Computed values

Q: What does PBEsol on HSE06 geometries give for O on N's site next to Ti on Al's site in wurtzite AlN in P63mc (charge 0, spin 1, about Cs symmetry, nucleus: Al with 4 N at 1.85 to 1.90 Å, 3.19 Å from the atom with the most spin) (remark: the isotropic part lacks core polarization)?
A: The isotropic component of the aluminum-27 hyperfine interaction is 5.10 MHz and the ²⁷Al dipolar hyperfine coupling b (A_∥ = a_iso + 2b) is -0.46 MHz.

Task: estimate the hybrid DFT (HSE06) result for N on O's site next to a vacancy of Al in θ-Al2O3 in C2/m (charge -3, spin 1/2, on the Al site with 4 O at a mean 1.77 Å and the O site with 3 Al at a mean 1.83 Å, about Cs symmetry, nucleus: Al with 6 O at 1.84 to 1.97 Å, part of the defect, 3.87 Å from the atom with the most spin) (remark: the isotropic part lacks core polarization).
Answer: isotropic component of the aluminum-27 hyperfine interaction -0.08 MHz and ²⁷Al dipolar hyperfine coupling b (A_∥ = a_iso + 2b) 0.39 MHz